First-principles data

Calculations on AlGa₄Sb₃Se₃ (Pmm2, orthorhombic) with HSE06 (remark: doubtful: it includes the strain energy of another functional's geometry) yield a mixing energy relative to Al₅Sb₃Se₃ and Ga₅Sb₃Se₃ in the Pmm2 structure of 23.80 meV/atom.